Computed values

gas-phase dissociative electron attachment e⁻ + Cu(dmap) → Cu + dmap⁻, dmap: 1-dimethylamino-2-propoxo / ωB97M-V//ωB97X-D3(BJ) (remark: not checked against measurements) / thermodynamic threshold (T = 0 K) 1.32 eV
Ti2TlC MAX phase, r²SCAN geometry / r2SCAN / ⟨vF⟩ 5.37 ×10⁵ m/s
3C-silicon carbide (F-43m, No. 216), Pt substituting for C, uncharged / r²SCAN + T-matrix (remark: not checked against measurements) / resonant frequency of phonon–defect scattering 3.2 THz
GaN (wurtzite), Y content 8.33% of cation sites, fully relaxed, one Ga44Y4N48 SQS, lowest unconstrained polarization switching pathway found for 48 f.u. / r2SCAN (remark: not checked against measurements) / polarization switching barrier 95.5 meV per formula unit
the reaction SiCl3F* → SiCl2F* + Cl* on Si-terminated CoSi2(111) / RPBE//rev-vdW-DF2 (remark: not checked against measurements) / reaction energy for separately adsorbed reactants and products -0.36 eV
reaction of H3O⁺(aq) with the Sc2O3 model cluster Sc(OH)F(H2O)-OSc(OH)2(H2O) that hydrolyzes the Sc–O bond, 1 M etchant, +3 explicit H2O, hydrolytic cleavage / r²SCAN-D4/SMD//B3LYP-D4 (remark: this method missed its lab check; includes the metal's uptake of water; the metal may hold too few waters; forms with a further bridge, which can be much lower, were left out) / Gibbs energy change ΔG for forming the prereaction complex from the separated reactants at 25 °C -108.7 kJ mol⁻¹ / Gibbs energy of the activated complex for scandium–oxygen bond rupture minus that of the isolated reactants at 25 °C -56.8 kJ mol⁻¹ / relative Gibbs energy of the post-reaction complex (25 °C, separated reactants as zero) -66.5 kJ mol⁻¹
pristine α-Al2O3(0001), ordered monolayer of the alcohol C8H18O (R-OH → RO* + H*, R = octyl, H* on a surface anion), Γ = 2.56 molecules nm⁻², 1/cell / rev-vdW-DF2 / N_gauche in the tails 0 per cell / number of adsorbate–surface bonds averaged over the molecules 1 per molecule / length of the bond between the molecule's oxygen atom and the surface aluminum atom 1.72 Å
nickel disilicide (Fm-3m, No. 225), freestanding (111) thin film (t = 0.62 nm), 6-atomic-layer slab, both surfaces Si-terminated, unrelaxed spacing of 0.78 Å to the subsurface Ni layer, ordered N adlayer (8 atoms/nm²) on the top surface, T = 300 K, transport along [1-21] / RPBE on rescaled r²SCAN geometries (remark: not checked against measurements) / width-normalised ballistic conductance for a chemical potential shift of -0.2 eV 4.97 G₀/nm / width-normalised ballistic conductance for a chemical potential shift of -0.1 eV 4.68 G₀/nm / width-normalised ballistic conductance for a chemical potential shift of +0.1 eV 4.15 G₀/nm / width-normalised ballistic conductance for a chemical potential shift of +0.2 eV 3.97 G₀/nm
SiH3Cl(ads) → SiH2Cl(ads) + H(ads) on Si-terminated PtSi(011) (axes b < a < c) / rev-vdW-DF2 (remark: not checked against measurements) / reaction energy for separately adsorbed reactants and products -1.31 eV
Ir(acac)3(s), molecular crystal, space group P21/c, Z = 4 in the primitive cell, hypothetical structure based on the Cr analogue / rev-vdW-DF2 (remark: this method missed its lab check on differences between like compounds; melting and decomposition are ignored; this method overstates metal-organics' vapor pressures, on average over tenfold; this functional's sublimation energies depend on the pseudopotentials) / log10 of the vapor pressure in Pa at 25 °C -5.6 / log10 of the vapor pressure in Pa at 125 °C 0.5 / log10 of the vapor pressure in Pa at 175 °C 2.5 / log10 of the vapor pressure in Pa at 225 °C 4.1 / subl. temp. (VP = 1 mmHg) 437 K
low-density amorphous InGaZnO4 (4.75 g/cm³), In atom (bonded to 5 O; 3.65 Å from the defect) at interstitial H (charge -1; as a hydroxyl; nearest metals Ga at 2.4 Å, Ga at 2.5 Å, Zn at 2.5 Å, Zn at 3.2 Å and In at 3.4 Å) / HSE06 on r²SCAN geometries (remark: such values missed their lab check, which had only other elements; a learned potential made the glass; metals trap two of the electrons, and in HSE06 such forms are almost never as stable as charge +1; includes a lasting rearrangement of the glass; the sign means little, as η is near 1) / ¹¹⁵In quadrupolar coupling constant C_Q 277 MHz
bixbyite In2O3(111) with a bridging hydroxyl coverage of 3.4 OH/nm², reaction OH* + aniline → NHPh* + H2O (surface group's replacement), A = 1.78 nm² per surface cell / r²SCAN+rVV10 / Bader charge of the reacting O atom at the transition state -1.22 e / Bader charge of the reacting N atom at the transition state -1.23 e / Bader charge of the reacting H atom at the transition state 0.58 e